hybrid DFT (HSE06) predicts that Li3LuO3 (R-3) has a largest principal value of the lattice thermal conductivity tensor at 300 K (HSE06, phonon BTE) of 4.21 W/(m·K).
hybrid DFT (HSE06) predicts that orthorhombic zinc metasilicate (#67) has a largest principal value of the lattice thermal conductivity tensor at 300 K (HSE06, phonon BTE) of 7.62 W/(m·K).
hybrid DFT (HSE06) gives cubic AlFeO₆Sr₂ (#225) (temperature: 300) (remark: without scattering by spins) a largest principal value of the lattice thermal conductivity tensor at 300 K (HSE06, phonon BTE) of 8.91 W/(m·K), a HSE06-BTE average κ_lat at 300 K with no isotope scattering of 8.93 W/(m·K), a lattice contribution to the a-axis thermal conductivity at 300 K (HSE06 + BTE) of 8.91 W/(m·K), a κL along b at 300 K (BTE, HSE06) of 8.91 W/(m·K) and a κL,c (300 K, BTE, HSE06) of 8.91 W/(m·K).
hybrid DFT (HSE06) predicts that AgBSeS (Cc) has a largest principal value of the lattice thermal conductivity tensor at 300 K (HSE06, phonon BTE) of 1.71 W/(m·K).
hybrid DFT (HSE06) gives tetragonal In₂SSn (#122) a largest principal value of the lattice thermal conductivity tensor at 300 K (HSE06, phonon BTE) of 3.98 W/(m·K).
hybrid DFT (HSE06) predicts that δ-yttrium sesquisulfide (#11) has a largest principal value of the lattice thermal conductivity tensor at 300 K (HSE06, phonon BTE) of 4.14 W/(m·K).
hybrid DFT (HSE06) gives In2AlN3 (Cmc21) a largest principal value of the lattice thermal conductivity tensor at 300 K (HSE06, phonon BTE) of 56.32 W/(m·K) and a ΔκL/κL from natural to isotopically pure composition (HSE06, 300 K) of 0.57 %.
hybrid DFT (HSE06) predicts that Pr2TiO5 (Pnma) has a largest principal value of the lattice thermal conductivity tensor at 300 K (HSE06, phonon BTE) of 7.47 W/(m·K).
hybrid DFT (HSE06) gives orthorhombic NaO₈Ta₃ (#72) a largest principal value of the lattice thermal conductivity tensor at 300 K (HSE06, phonon BTE) of 3.99 W/(m·K).
hybrid DFT (HSE06) gives orthorhombic AlNOZn (#26) a largest principal value of the lattice thermal conductivity tensor at 300 K (HSE06, phonon BTE) of 30.04 W/(m·K).
hybrid DFT (HSE06) predicts that monoclinic Cu₂HgSeSnTe₃ (#8) (temperature: 300) (remark: k-mesh untested) has a largest principal value of the lattice thermal conductivity tensor at 300 K (HSE06, phonon BTE) of 2.44 W/(m·K), a HSE06-BTE average κ_lat at 300 K with no isotope scattering of 2.17 W/(m·K), a lattice contribution to the a-axis thermal conductivity at 300 K (HSE06 + BTE) of 2.43 W/(m·K), a κL along b at 300 K (BTE, HSE06) of 2.15 W/(m·K) and a κL,c (300 K, BTE, HSE06) of 2.15 W/(m·K).
hybrid DFT (HSE06) gives Sr6HfO8 (Fm-3m) a largest principal value of the lattice thermal conductivity tensor at 300 K (HSE06, phonon BTE) of 4.51 W/(m·K).